First-principles data

Q: What does r2SCAN give for OsSbTe (P2$_1$/c, monoclinic)?
A: The lattice parameter along the a axis is 6.663 Å, the length of lattice vector b is 6.565 Å, the unit-cell parameter c is 6.731 Å, the calculated density is 10.82 g cm⁻³, the avg. NN distance r$_{NN}$ is 2.633 Å and the conventional unit cell angle β is 113.6 °.
Experimentally, OsSbTe (P21/c) has a density of 10.96 g/cm³ (arsenopyrite type, 298 K, X-ray density).

Task: estimate the r2SCAN result for $\mathrm{Li_{Al}}$ in chalcopyrite AlAgSe$_2$ (substitution level 1/8).
Answer: lattice parameter along the a axis 5.951 Å, unit-cell parameter c 11.11 Å, ⟨d$_{NN}$⟩ (dopant site, 4-fold coordination) 2.484 Å and volumetric strain based on volume per atom 0.108 %

Task: estimate the r2SCAN result for AlIn$_4$Ti$_5$ (P4/mmm, tetragonal).
Answer: lattice parameter along the a axis 2.951 Å, unit-cell parameter c 21.07 Å, calculated density 6.566 g cm⁻³, avg. NN distance r$_{NN}$ 2.911 Å and separation of the closest pair of atoms 2.817 Å

Q: What does r2SCAN give for $\mathrm{Se_{P}}$ in AuK$_2$P (Cmcm, orthorhombic) (substitution level 1/8)?
A: The lattice parameter along the a axis is 9.747 Å, the length of lattice vector b is 7.512 Å, the unit-cell parameter c is 6.138 Å, the ⟨d$_{NN}$⟩ (dopant site, 2-fold coordination) is 2.733 Å and the volumetric strain based on volume per atom is 0.131 %.